Simulation summary

Task: estimate the B2GP-PLYP-D3(BJ)//ωB97X-D3(BJ) result for the unimolecular decomposition of CHI(g) to CI(g) and H(g) (remark: not checked against measurements; a ground state's spin is unsure).
Answer: energy required to break the bond at T = 0 K 3.38 eV

Task: estimate the CCSD(T)//ωB97X-D3(BJ) result for the gas-phase dissociation HCOOMe → O2CH + CH3 (parent molecule: methyl formate) (remark: not checked against measurements).
Answer: energy required to break the bond at T = 0 K 3.89 eV

Q: What does ωB97M-V//ωB97X-D3(BJ) give for the gas-phase dissociation SeH(NEtMe) → SeH + NEtMe (remark: not checked against measurements)?
A: The energy required to break the bond at T = 0 K is 1.95 eV.

Q: What does PBE0-D3(BJ)//ωB97X-D3(BJ) give for the reaction HfH(g) → Hf(g) + H(g) (remark: not checked against measurements; an atom's spin-orbit lowering may be too small)?
A: The energy required to break the bond at T = 0 K is 2.65 eV.

Q: What does CCSD(T)//ωB97X-D3(BJ) give for the gas-phase dissociation AlH3(SMe2) → AlH2(SMe2) + H (remark: not checked against measurements)?
A: The energy required to break the bond at T = 0 K is 3.66 eV.

Task: estimate the PBE0-D3(BJ)//ωB97X-D3(BJ) result for the gas-phase dissociation Mo(NtBu)(OH)2 → Mo(NtBu)(OH) + OH (remark: not checked against measurements; a ground state's spin is unsure).
Answer: energy required to break the bond at T = 0 K 3.98 eV

Task: estimate the r2SCAN-D4//ωB97X-D3(BJ) result for the gas-phase dissociation SiF2(SMe) → SiF2 + SMe (remark: not checked against measurements).
Answer: energy required to break the bond at T = 0 K 1.91 eV

Q: What does PBE0-D3(BJ)//ωB97X-D3(BJ) give for the gas-phase dissociation SiMe(NMe2)3 → SiMe(NMe2)2 + NMe2 (remark: not checked against measurements)?
A: The energy required to break the bond at T = 0 K is 3.95 eV.

Task: estimate the B2GP-PLYP-D3(BJ)//ωB97X-D3(BJ) result for the unimolecular decomposition of TaCl$_{5}$(PH$_{3}$)(g) to TaCl$_{4}$(PH$_{3}$)(g) and Cl(g) (remark: not checked against measurements).
Answer: energy required to break the bond at T = 0 K 3.76 eV

Task: estimate the ωB97M-V//ωB97X-D3(BJ) result for the unimolecular decomposition of CFClBr(g) to CClBr(g) and F(g) (remark: not checked against measurements).
Answer: energy required to break the bond at T = 0 K 4.20 eV

Q: What does ωB97M-V//ωB97X-D3(BJ) give for the unimolecular decomposition of RuBr(CO)$_{4}$(g) to Ru(CO)$_{4}$(g) and Br(g) (remark: not checked against measurements)?
A: The energy required to break the bond at T = 0 K is 2.42 eV.

Q: What does CCSD(T)//ωB97X-D3(BJ) give for the gas-phase dissociation HfMeCl3 → HfCl3 + CH3 (remark: not checked against measurements)?
A: The energy required to break the bond at T = 0 K is 3.34 eV.